DFT results

* hydroxylated monoclinic HfO2(-111), with 2.3 terminal OH and 2.3 bridging OH per nm², surface Hf atom (bonded to 6 O, and to Cl of the adsorbate; 1.5 Å below the adsorbate-free surface's top heavy atom) beside intact adsorbed SiH3Cl, coverage 0.76 per nm²: HSE06 ΔSCF on r²SCAN+rVV10 geometries (remark: its lab check passed, but had no case like this; partly dissociated, with a bond stretched by over 18%; its calibration, in a metal, may not carry over; at best metastable, as a reacted form is lower; less sure for a transition metal in a compound) core-level Hf 4f7/2 binding energy (from the vacuum level of the adsorbate-free surface, calibrated to one measured line) 21.53 eV